DFT results

| compound | symmetry | case | functional | remark | electron band mass [mₑ] |
|---|---|---|---|---|---|
| GeSiO4 | Cc | - | PBE | - | 0.56 |
| SnCSi2O8 | C2 | - | PBE | - | 0.67 |
| BeCd3S2Se2 | P3m1, trigonal | - | PBE | - | 0.14 |
| GeSnS2Se2 | P3m1, trigonal | - | r2SCAN | - | 0.37 |
| ordered Hf0.75Zr0.25S2 | P2/m, monoclinic | cell parameters taken from Hf3TiS8 | PBE+D3(BJ) | doubtful | 0.48 |
| ordered Cd0.5Zn0.5S | P-4m2, tetragonal | uniaxial ε_[110] = +2%, ε_⊥ = 0 | LDA | - | 0.13 |
| WMo3S6Se2 | Cm, monoclinic | (100) in-plane biaxial strain of +3% | r2SCAN+D3(BJ) | - | 0.59 |
| ZrGeO4 | Cmmm, orthorhombic | - | LDA | - | 0.37 |
| CdMnTi2O6 | R3, rhombohedral | - | PBE+U | doubtful | 2.60 |
| ZrSi5N8 | Pm, monoclinic | cell parameters taken from GeSi5N8 | vdW-DF-C09 | doubtful | 1.07 |
| Sr2AlNbO6 | I4/m | - | revTPSS | - | 0.88 |
| CaPbTi2O6 | P4mm, tetragonal | pressurized to 2.5 GPa | PBE | doubtful | 0.74 |
| Pb3Zr2SnO9 | Pm, monoclinic | - | r2SCAN | - | 0.39 |
| NaCuH2S2 | C2, monoclinic | - | PBEsol | - | 0.57 |
| CdGaAlSe4 | I-4, tetragonal | - | r2SCAN | - | 0.19 |
| Pb2TiHfO6 | Amm2, orthorhombic | - | r2SCAN | doubtful | 1.15 |